Simulation summary

Task: estimate the HSE06 result for oxygen substituting for nitrogen complexed with carbon substituting for nitrogen in AlN (charge -1, spin 1/2, about Cs symmetry, nucleus: N with 4 Al at 1.87 to 1.90 Å, 1.9 Å from the atom with the most spin, mean of 2 alike) (remark: this charge is never the stable one; the sign means little, as η is near 1).
Answer: ¹⁴N NQCC -0.16 MHz and electric field gradient asymmetry parameter 0.95